Calculated properties

We ran r2SCAN+rVV10 on CsLiCeTe3 (P21/m, No. 11) and found that its DOS-weighted average of E − E_VBM over occupied Te 5s states is -9.70 eV, its n(Te 5p) per atom summed over filled states is 4.7 and its DOS-weighted average of E − E_VBM over occupied Te 5p states is -1.18 eV.